Simulation summary

When Cr6InSi (Pm-3) (+1% biaxial strain in the (001) plane) is calculated with PBEsol, the density of states within about 0.2 eV of the Fermi level is 0.631 states/eV per atom, the energy relative to the unstrained cell is 3.199 meV/atom and the mean in-plane stress, positive in tension is 4.184 GPa.
We ran LDA on TiIrRhAl (I-4m2) (on the lattice of TiIrRhGa) and found that its density of states within about 0.2 eV of the Fermi level is 0.266 states/eV per atom and its mean Fermi velocity is 6.465 10⁵ m/s.
When NbAl6 (C2/m) (+0.8% uniaxial strain along [001]) is calculated with PBEsol, the density of states within about 0.2 eV of the Fermi level is 0.482 states/eV per atom, the energy relative to the unstrained cell is 0.524 meV/atom and the uniaxial stress, positive in tension is 1.364 GPa.
When MnCoS3 (P2_1/m, No. 11) is calculated with r²SCAN, the density of states within about 0.2 eV of the Fermi level is 0.422 states/eV per atom, the spin polarisation near the Fermi level is -35.43 % and the largest spin moment on one atom is 2.744 μB.
We ran r²SCAN on disodium hexafluoroiridate (Na2IrF6) (P-31m, No. 162) (under 10 GPa) (remark: doubtful: the run may have ended in a false, metastable or unconverged electronic or spin state) and found that its density of states within about 0.2 eV of the Fermi level is 0.650 states/eV per atom, its spin polarisation near the Fermi level is -99.62 % and its largest spin moment on one atom is 0.574 μB.
When ScRuBi2O6 (P4/mmm, No. 123) (at the lattice parameters of Bi2RuFeO6) is calculated with r²SCAN, the density of states within about 0.2 eV of the Fermi level is 0.480 states/eV per atom.
When PuRu2 (Fd-3m) is calculated with optB86b-vdW, the density of states within about 0.2 eV of the Fermi level is 2.520 states/eV per atom, the spin polarisation near the Fermi level is 57.18 % and the largest spin moment on one atom is 4.758 μB.
When Co2Ir3Mo (C2/m, No. 12) is calculated with PBEsol, the density of states within about 0.2 eV of the Fermi level is 1.085 states/eV per atom, the spin polarisation near the Fermi level is -21.01 %, the shear modulus (Hill average) is 167.8 GPa, the Young's modulus (Hill average) is 426.7 GPa, the largest spin moment on one atom is 0.980 μB and the Poisson's ratio (Hill average) is 0.272.
We ran MS2 on Cr4Mo3 (C2/m) (+2.25% biaxial strain in the (001) plane) and found that its density of states within about 0.2 eV of the Fermi level is 0.702 states/eV per atom, its energy relative to the unstrained cell is 19.13 meV/atom and its mean in-plane stress, positive in tension is 10.12 GPa.
When delta-tungsten mononitride (P-6m2, No. 187) (+4.5% uniaxial strain parallel to [0001]) is calculated with LDA, the density of states within about 0.2 eV of the Fermi level is 0.521 states/eV per atom, the mean Fermi velocity is 7.201 10⁵ m/s, the energy relative to the unstrained cell is 32.73 meV/atom and the uniaxial stress, positive in tension is 24.69 GPa.
We ran OFR2 on PtRh5Fe2 (I4/mmm, No. 139) (+1.5% biaxial strain parallel to (001)) and found that its density of states within about 0.2 eV of the Fermi level is 0.892 states/eV per atom, its spin polarisation near the Fermi level is 11.28 % and its largest spin moment on one atom is 3.167 μB.
When PtNb (P2/m, No. 10) is calculated with PBEsol, the density of states within about 0.2 eV of the Fermi level is 0.559 states/eV per atom.
We ran mBEEF on Co4Cu2AgIr (P3m1, No. 156) and found that its density of states within about 0.2 eV of the Fermi level is 0.525 states/eV per atom, its spin polarisation near the Fermi level is -43.41 % and its largest spin moment on one atom is 2.025 μB.
When Au2Li (Fd-3m, No. 227) (at the lattice parameters of LiPt2) is calculated with HSE06, the density of states within about 0.2 eV of the Fermi level is 0.191 states/eV per atom.
We ran optB88-vdW on MgScPt4Ge2 (Amm2) and found that its density of states within about 0.2 eV of the Fermi level is 0.330 states/eV per atom.
When Cu2RuAl2 (I4/mmm, No. 139) (at the lattice parameters of Al2CoCu2) is calculated with PBEsol, the density of states within about 0.2 eV of the Fermi level is 0.295 states/eV per atom.